Crystal  System  Functional  Remark  Reaction energy ΔE referenced to the isolated molecule and the bare glass, negative if favorable [eV]
amorphous TiO2  reaction Ti-O + HBr → Ti-Br + H-O of one molecule with one Ti-O bond, at one 1.77 Å bond picked as typical, with the attacked Ti bonded to 6 O, and the leaving O to 2 Ti at an angle of 155° to the bond  PBE0-D3(BJ) on r2SCAN+rVV10 geometries  the same calculation in r2SCAN+rVV10 missed its lab check on reaction energies; a learned potential made the glass; other bonds change too; the search is unsure in glasses with a metal; the molecule splits at another bond first; the attacked bond doesn't fully break  1.57